First-principles data

| crystal | space group | theory | calculated minimum direct energy gap [eV] | calculated E_g (with SOC) [eV] |
|---|---|---|---|---|
| C10H8Cl3N3OS | P-1, triclinic | HSE06 hybrid DFT | 2.24 | 2.24 |